## F19MgO5V6 (No. 1)
r2SCAN+U+rVV10 shifted to the HSE06 gap results
long-wavelength index of refraction: 1.82
ε_inf: 3.33
n(589 nm): 1.91
long-wavelength birefringence: 0.146
Δn(589 nm): 0.201
direct absorption onset at α = 1 μm⁻¹: 2.41 eV

## Ag4CaY3 (No. 123)
DFT (r2SCAN) results
imaginary dielectric function ε2 (interband only) at 0.5 eV: 86
imaginary dielectric function ε2 (interband only) at 0.75 eV: 47
imaginary dielectric function ε2 (interband only) at 1 eV: 18
imaginary dielectric function ε2 (interband only) at 1.25 eV: 8.7
imaginary dielectric function ε2 (interband only) at 1.5 eV: 6.7
imaginary dielectric function ε2 (interband only) at 2 eV: 4.7

## C4H14CuK2N6O8 (P21/c)
r2SCAN+rVV10 results
hull distance: 50 meV/atom
cohesion energy: 4.31 eV/atom
theoretical density: 2.08 g/cm3

## Bi2OSe2 (No. 72)
DFT (r2SCAN) results
n(Se 4p) per atom summed over filled states: 4.6
barycentre of the filled part of the Se 4p band referenced to the valence band edge Ev: -1.62 eV

## Ir5La2P3 (No. 72)
DFT (r2SCAN) results
heat of formation: -1.00 eV/atom

## C6H16CoN10O8 (No. 2)
r2SCAN+rVV10 results
local magnetic moment on Co: 2.60 Bohr magnetons

## AuNpO8P2 (No. 2)
DFT (r2SCAN) results
hole effective mass at 24° from [10−1]: 11 m₀
hole effective mass at 3° from [101]: 32 m₀
effective mass of holes at 3° to the ac-plane normal: 42 m₀

## Zr6FeGe2 (P-62m)
DFT (r2SCAN) results
stiffness coefficient c11: 200 GPa
stiffness coefficient c12: 78.9 GPa
stiffness coefficient c13: 90.3 GPa
stiffness coefficient c33: 118 GPa
stiffness coefficient c44: 73.7 GPa